When V substituting for Ti in TiCoNiSi3 (R3m) (under -1% of biaxial strain in the (0001) plane (on the ordered crystal's own axes), 1 in 4) is calculated with DFT-PBE (remark: doubtful), the mean density of states in a window of roughly ±0.4 eV centred on EF is 0.344 states/eV per atom.
We ran DFT-PBE on ordered CdS0.75Se0.25 (R-3m, No. 166) and found that its mean density of states in a window of roughly ±0.4 eV centred on EF is 0.089 states/eV per atom.